Simulation summary

At the DD-RSH-CAM level, an I dopant on an As site in GaAs shows a transition level above valence band (+2/+1) of 1.51 eV, a transition level below conduction band (+2/+1) of 0.02 eV and a transition level below conduction band (+1/0) of 0.00 eV.
According to r2SCAN with HSE06 band edges, interstitial Ca in titanite-type CaGe₂O₅ (C2/c, #15) (in the growth regime where the defect forms most readily) (remark: further charges may be stable) has a formation energy with Fermi level in mid gap of 3.55 eV.
At the r2SCAN with HSE06 band edges level, a C dopant on a S site in zinc blende ZnS (F4̄3m, #216) shows a transition level above valence band (0/-1) of 0.99 eV, a transition level below conduction band (0/-1) of 2.38 eV, a transition level above valence band (-1/-2) of 2.04 eV and a transition level below conduction band (-1/-2) of 1.33 eV.
According to r2SCAN, olivine-type Mg₂SiSe₄ has a nearest neighbours (Si–Se) of 2.25 Å and a nearest neighbours (Mg–Se) of 2.69 Å.
According to r2SCAN with HSE06 band edges, Mg on Nd's site in NdMoO4Br (P-1) (site 2i at 0.14 0.13 0.73) (remark: further charges may be stable) has a unpaired electrons outside 4f shells (charge 0) of 1 and a unpaired electrons outside 4f shells (charge -1) of 0.00.
According to r2SCAN+U, the (213̄0) surface plane of hexagonal InMnO₃ (P6₃cm, #185) (terminated by half a layer of O over 0.5 Mn (out of MnInO), half a layer of O, Mn0.5InO2 (out of InMnO3) and InMnO3, from the bulk band edges) has an electron affinity of 4.40 eV.
According to r2SCAN with HSE06 band edges, a Cr dopant on a Zn site in monoclinic ordered ZnSiAs₀.₅P₁.₅ (C2, #5) (in the growth regime where the defect forms most readily) has a formation energy with Fermi level at valence band top (charge +2) of 0.57 eV, a formation energy with Fermi level at valence band top (charge +1) of 0.50 eV, a formation energy with Fermi level at valence band top (charge 0) of 1.04 eV and a formation energy with Fermi level at valence band top (charge -1) of 2.43 eV.
At the r2SCAN with HSE06 band edges level, a vacant O site in hexagonal BaAlBO₃F₂ (P6̄2c, #190) (in the growth regime where the defect forms most readily) (remark: further charges may be stable) shows a formation energy with Fermi level at valence band top (charge +2) of -5.78 eV, a formation energy with Fermi level at valence band top (charge +1) of -1.61 eV, a formation energy with Fermi level at valence band top (charge 0) of 2.01 eV, a formation energy with Fermi level at valence band top (charge -1) of 9.52 eV and a formation energy with Fermi level at valence band top (charge -2) of 17.39 eV.
At the HSE06 level, P on Te's site next to a vacancy of Te in zinc-blende CdTe (F-43m) (remark: the host may rearrange around P_Te(+1)) shows a binding energy (positive if they attract) (Fermi level at the valence band's top) of 0.36 eV.
At the r2SCAN+U level, the (100) surface plane of melilite CoSr₂Ge₂O₇ (terminated by O over Sr, from the bulk band edges) shows an electron affinity of 3.39 eV.
At the r2SCAN+rVV10 with HSE06 band edges level, interstitial H in 3R-MoSeS (R3m) shows a zero phonon line (hole capture at charge 0) of 0.94 eV, a relaxation energy (hole capture at charge 0) of 0.08 eV, an emission peak if radiative (hole capture at charge 0) of 0.86 eV and an emission width at 300 K (hole capture at charge 0) of 0.15 eV.
According to r2SCAN+U, the (0001) surface of FePtSbO6 (P-31c) (ending in half a plane of Fe over 3 O) has a filled surface states above valence top of 0.46 eV and a tensile surface stress averaged over directions of -4.3 N/m.
At the HSE06 level, the (101) surface of Ti2Pt2AlSb (I-42d) (ending in half a plane of Pt over TiSb, from the bulk band edges) shows an electron affinity of 3.28 eV.
According to r2SCAN, the (0001) surface plane of rhombohedral NbNaN₂ (R3̄m, #166) (terminated by half a layer of Na over N, from the bulk band edges) (remark: The ionisation energy lies outside the usual range, so it may be wrong) has an ionization energy of 1.20 eV.
According to r2SCAN with HSE06 band edges, a vacant O site in orthorhombic Mo₃Al₂O₁₂ (Wyckoff 8d, x = 0.24, y = 0.18, z = 0.49, optimal growth conditions for forming this defect) has a formation energy with Fermi level in mid gap of 1.70 eV.
At the r2SCAN+rVV10 level, BaPdAl (P4/nmm) shows a calculated band gap of 0.00 eV.